Calculated properties

| Compound | Space group | System | Method | Result |
|---|---|---|---|---|
| scheelite-type BaMoO4 | I41/a | neutral O vacancy, O-rich | hybrid DFT (HSE06) | formation enthalpy 4.91 eV |
| Ba3As4 | Fdd2 | - | r²SCAN+rVV10 | formation enthalpy -1.21 eV per atom |